At the SevenNet-l3i5 (machine-learned potential) level, FePt3Ni8 (space group P2/m) shows a lowest zone-center optical phonon frequency (negative if imaginary) of 71.85 cm⁻¹.
According to GGA-PBEsol, rubidium cobalt hydride (Rb3CoH6) (space group Fm-3m, cubic) has a lowest zone-center optical phonon frequency (negative if imaginary) of 81.05 cm⁻¹.
At the MACE-MPA-0 (machine-learned potential) level, the Au-In-Al compound Au6InAl (space group P4/mmm, tetragonal) (in the unit cell of Pt6InAl) shows a lowest zone-center optical phonon frequency (negative if imaginary) of 63.38 cm⁻¹.
At the PET-OMat-S (machine-learned potential) level, the Rh-Co-Pd compound RhCo6Pd (space group P-6m2, hexagonal) shows a lowest zone-center optical phonon frequency (negative if imaginary) of 100.5 cm⁻¹.
At the PET-OMat-S (machine-learned potential) level, Co2Ir6Ni (space group Fmmm) shows a lowest zone-center optical phonon frequency (negative if imaginary) of 113.4 cm⁻¹.
At the GGA-PBEsol level, B3P2As (space group Pmm2) shows a lowest zone-center optical phonon frequency (negative if imaginary) of 145.4 cm⁻¹.
According to PET-OMat-S (machine-learned potential), MnV2Te4 (space group Cm) (remark: doubtful: it relaxed to a cell whose proportions differ from the given one's by over 8%) has a lowest zone-center optical phonon frequency (negative if imaginary) of 71.24 cm⁻¹.
According to r²SCAN, scandium copper tantalum oxide (ScCu2TaO6) (space group R3, rhombohedral) (remark: doubtful) has a lowest zone-center optical phonon frequency (negative if imaginary) of -1754 cm⁻¹.
According to PET-MAD-S 1.6 (machine-learned potential), Ga2Al4Sb5As (space group Cm) has a lowest zone-center optical phonon frequency (negative if imaginary) of 48.41 cm⁻¹.
According to PET-OMAD-S+D3(BJ) (machine-learned potential), Ga2PAs (space group P-4m2, tetragonal) (in the unit cell of In2PAs) has a lowest zone-center optical phonon frequency (negative if imaginary) of 93.71 cm⁻¹.
At the PET-OMat-S (machine-learned potential) level, the Pt-Cd-Al compound Pt6CdAl (space group P4/mmm, tetragonal) shows a lowest zone-center optical phonon frequency (negative if imaginary) of 65.28 cm⁻¹.
At the PET-OMat-S (machine-learned potential) level, the Ir-Pd compound IrPd2 (space group Pnma, orthorhombic) shows a lowest zone-center optical phonon frequency (negative if imaginary) of 66.40 cm⁻¹.
According to GGA-PBEsol, magnesium cadmium zinc oxide (Mg2CdZnO4) (space group Pm, monoclinic) (uniaxially strained by -0.8% along [100]) has a lowest zone-center optical phonon frequency (negative if imaginary) of 71.96 cm⁻¹, a mean clamped-ion dielectric constant of 4.055 and a static refractive index n(0) averaged over directions of 2.014.
At the GGA-PBEsol level, CdHg4S3Te2 (space group Imm2) shows a lowest zone-center optical phonon frequency (negative if imaginary) of 14.26 cm⁻¹.
According to SevenNet-l3i5 (machine-learned potential), tantalum carbide (Ta4C5) (space group I4/m, tetragonal) has a lowest zone-center optical phonon frequency (negative if imaginary) of 108.5 cm⁻¹.
At the GGA-PBEsol level, the Sc-Cu-Al-Sn compound ScCuAlSn (space group Pmmm, orthorhombic) shows a lowest zone-center optical phonon frequency (negative if imaginary) of 62.02 cm⁻¹.
According to PET-OMat-S (machine-learned potential), the La-Co-Ga compound LaCoGa2 (space group Cmcm, orthorhombic) has a lowest zone-center optical phonon frequency (negative if imaginary) of 50.94 cm⁻¹.
At the SevenNet-0 (machine-learned potential) level, the Nb-Mo-Ru-Co compound NbMoRu2Co4 (space group Cmmm, orthorhombic) shows a lowest zone-center optical phonon frequency (negative if imaginary) of 63.59 cm⁻¹.
At the PET-OMat-S (machine-learned potential) level, the Zr-Rh-Pd-Co compound ZrRhPdCo (space group Pmmm, orthorhombic) shows a lowest zone-center optical phonon frequency (negative if imaginary) of 129.2 cm⁻¹.
At the PET-OMat-S (machine-learned potential) level, the Y-W-Co compound Y2WCo2 (space group Immm, orthorhombic) shows a lowest zone-center optical phonon frequency (negative if imaginary) of 111.0 cm⁻¹.
According to GGA-PBEsol, cesium bismuth chloride (CsBiCl6) (space group R-3m, rhombohedral) has a lowest zone-center optical phonon frequency (negative if imaginary) of -33.74 cm⁻¹.
According to MACE-MPA-0 (machine-learned potential), Ca3Al3Sn2TaO14 (space group P321, trigonal) has a lowest zone-center optical phonon frequency (negative if imaginary) of -56.11 cm⁻¹.
At the MACE-MPA-0 (machine-learned potential) level, Ca2La2CuAgO8 (space group Amm2, orthorhombic) shows a lowest zone-center optical phonon frequency (negative if imaginary) of -141.6 cm⁻¹.
According to GGA-PBEsol, CsGeSbBr6 (space group P312, trigonal) has a lowest zone-center optical phonon frequency (negative if imaginary) of 15.79 cm⁻¹, a mean clamped-ion dielectric constant of 3.947 and a static refractive index n(0) averaged over directions of 1.987.
According to PET-MAD-S 1.6 (machine-learned potential), Na4In4Po3Te (space group Cm, monoclinic) has a lowest zone-center optical phonon frequency (negative if imaginary) of 29.71 cm⁻¹.
At the HSE level, the Ru-Cu-Ni-Al compound Ru2CuNiAl4 (space group P4mm, tetragonal) shows a lowest zone-center optical phonon frequency (negative if imaginary) of 98.37 cm⁻¹.
According to GGA-PBEsol, chromium aluminum silicide (Cr6AlSi) (space group P4/mmm, tetragonal) (remark: doubtful) has a lowest zone-center optical phonon frequency (negative if imaginary) of 175.8 cm⁻¹.
According to MACE-MPA-0 (machine-learned potential), BaPtIrSi2 (space group I-4m2) (remark: doubtful: it relaxed to a cell whose proportions differ from the given one's by over 8%) has a lowest zone-center optical phonon frequency (negative if imaginary) of 72.12 cm⁻¹.
According to PET-OMAD-S (machine-learned potential), strontium tin sulfide (SrSnS2) (space group Pmc21, orthorhombic) has a lowest zone-center optical phonon frequency (negative if imaginary) of 27.64 cm⁻¹.
At the GGA-PBEsol level, Mn2CrGeS6 (space group R3, rhombohedral) shows a lowest zone-center optical phonon frequency (negative if imaginary) of 130.4 cm⁻¹.
At the GAM level, the Co-Ni-Al compound CoNiAl2 (space group Fm-3m, cubic) shows a lowest zone-center optical phonon frequency (negative if imaginary) of 212.9 cm⁻¹.
At the GFN1-xTB (tight binding) level, Zr2YSe4 (space group P2/m) (remark: doubtful: it relaxed to a cell whose proportions differ from the given one's by over 8%) shows a lowest zone-center optical phonon frequency (negative if imaginary) of 44.58 cm⁻¹.